First-principles data

Compound, Symmetry, Case, Theory, Remark, Result
ScNi3, Pm-3m, -, LDA, -, density of states N(E) averaged over approximately E_F ± 0.4 eV 1.003 states/eV per atom; spin polarization near the Fermi level -24.69 %; maximum atom-resolved spin moment 0.185 μ_B
InAs (indium arsenide), -, "neutral F interstitial, cell size N_atoms = 32", WC, doubtful, net magnetic moment of the simulation cell (spin only) 0.001 μ_B; maximum atom-resolved spin moment 0.000 μ_B